Computed values

| Crystal | Space group | Case | Method | Ir-Al bond length (most elongated bond of this type) under a shear strain of 0% [Å] | Ir-Al bond length (most elongated bond of this type) under a shear strain of 1.4% [Å] | Ir-Al bond length (most elongated bond of this type) under a shear strain of 3.5% [Å] | Ir-Al bond length (most elongated bond of this type) under a shear strain of 7% [Å] | Ir-Al bond length (most elongated bond of this type) under a shear strain of 10.5% [Å] | Ir-Al bond length (most elongated bond of this type) under a shear strain of 14% [Å] |
|---|---|---|---|---|---|---|---|---|---|
| IrAl3 | P63/mmc | Na3As structure, sheared on the (11-20) plane in the [1-100] direction, all other stresses zero | r²SCAN | 2.793 | 2.819 | 2.861 | 2.951 | 3.071 | 3.181 |